Computed values

| Formula | Symmetry | System | Functional | Result | expt. |
|---|---|---|---|---|---|
| YPd₂Al | No. 194 | +1.12% [112̄0]/[11̄00] shear strain | r2SCAN | frequency of the lowest Γ-point optical mode (negative values denote imaginary frequencies) 74.49 cm⁻¹ | - |
| α-GeTe | - | (0001) plane strained biaxially by +0.5% | r2SCAN | frequency of the lowest Γ-point optical mode (negative values denote imaginary frequencies) 101.5 cm⁻¹; lattice contribution to the c-axis thermal conductivity at 300 K 1.738 W/mK | unstrained GeTe (R3m): thermal conductivity 7 W/(m K) (300 K) |
| MgDy₂Co₂ | No. 71 | at 1.5 gigapascals | PET-OMat-S (machine-learned potential) | frequency of the lowest Γ-point optical mode (negative values denote imaginary frequencies) 107.6 cm⁻¹ | - |
| YCo₃B₂ | No. 191 | - | HSEsol | frequency of the lowest Γ-point optical mode (negative values denote imaginary frequencies) 174.5 cm⁻¹ | - |
| chalcopyrite ZnSnAs₂ | - | (001) plane strained biaxially by -0.5% | optPBE-vdW | frequency of the lowest Γ-point optical mode (negative values denote imaginary frequencies) 59.04 cm⁻¹ | - |
| GeO₂ | No. 62 | - | SevenNet-0 (machine-learned potential) | frequency of the lowest Γ-point optical mode (negative values denote imaginary frequencies) 53.70 cm⁻¹ | - |
| Cu₂MnSiSe₄ | No. 121 | (001) plane strained biaxially by -0.8% | SevenNet-0 (machine-learned potential) | frequency of the lowest Γ-point optical mode (negative values denote imaginary frequencies) 51.46 cm⁻¹ | - |
| Zr4MgSn | I422 | - | PBEsol | frequency of the lowest Γ-point optical mode (negative values denote imaginary frequencies) 50.50 cm⁻¹; 300 K lattice-scattering resistivity in the basal plane 115.5 μΩ·cm; e-ph resistivity at 300 K (I ∥ c) 73.97 μΩ·cm; electron-phonon interaction constant lambda 0.487; electron mean free path λ (300 K) 2.168 nm | - |
| NbTaV | No. 74 | - | SevenNet-l3i5 (machine-learned potential) | frequency of the lowest Γ-point optical mode (negative values denote imaginary frequencies) 74.34 cm⁻¹ | - |
| Nb₁₀CoRh | No. 12 | (100) plane strained biaxially by +3% | PBEsol | frequency of the lowest Γ-point optical mode (negative values denote imaginary frequencies) -71.26 cm⁻¹ | - |
| MgHf₃N₄ | No. 221 | - | PBEsol | frequency of the lowest Γ-point optical mode (negative values denote imaginary frequencies) 139.7 cm⁻¹; electron-phonon interaction constant lambda 0.442; electron mean free path λ (300 K) 9.762 nm | - |
| NbRh | No. 123 | +1.2% [100]/[001] shear strain | CHGNet 0.3.0 (machine-learned potential) | frequency of the lowest Γ-point optical mode (negative values denote imaginary frequencies) 55.55 cm⁻¹ | - |